Q: What does rigid-ion Morse (force field) give for Ba2SrTi3O9 [Pmm2] (-3.6% uniaxial strain along [001]) (remark: doubtful)?
A: The strain energy is 8.128 meV per atom and the uniaxial stress (tension positive) is -5.969 GPa.

Q: What does revPBE+D3(BJ) give for ordered LiCl0.5Br0.5 [P3m1] (biaxial ε_∥ = -1%, (0001) plane)?
A: The average volume per atom is 21 Å³ per atom.

Task: estimate the RPBE result for a 2D sheet of boron arsenide.
Answer: mean 2D Young's modulus 113.9 N/m

Q: What does PET-OMat-S (machine-learned potential) give for Nb4CrN5 [I4/mmm] (remark: not the ground state; without LO-TO splitting)?
A: The highest optical phonon frequency at Γ is 568 cm-1.

Q: What does PET-OMAD-S (machine-learned potential) give for CuZn2ScSe4 [I-42m] (-2% biaxial strain in the (001) plane)?
A: The strain energy is 3.019 meV per atom and the direction-averaged in-plane stress σ_ip (positive for tension) is -1.065 GPa.

Task: estimate the PBEsol+U result for VCuBr2F [P2/m] (at p = 2.5 GPa).
Answer: highest spin magnetic moment among all atomic sites 2.683 Bohr magnetons

Q: What does revPBE give for PdAu [R-3m] (biaxial ε_∥ = +0.75%, (0001) plane)?
A: The calculated bandgap is 0.0 eV.

Task: estimate the PBE result for SnSiC2 [R3m].
Answer: c33 382.9 GPa and c44 98.41 GPa